In$_2$CdSe$_2$Te$_2$ in C2 (-1.5% axial strain in the [100] direction) was studied in PBE, where its mean atomic volume equals 33.3 Å³ per atom.
Within PBEsol, NiFeP$_2$Cl$_2$ in Pm (under 6 GPa) is found to have a mean atomic volume of 14.5 Å³ per atom.
SiBr$_3$ (hexabromodisilane) in C2/m (under +2.25% shear between [100] and [010]) was studied in CHGNet 0.3.0+D3(BJ) (machine-learned potential), where its energy relative to the unstrained structure equals 0.153 meV/atom and its shear stress equals 0.075 GPa.
Within LAK, ZrSi (zirconium monosilicide) in Cmmm (remark: doubtful: it includes the strain energy of another functional's geometry) is found to have an E$_{form}$ of -0.41 eV/atom. As measured, ZrSi (FeB type, Pnma) has a formation enthalpy of -37 kcal/mol (298 K).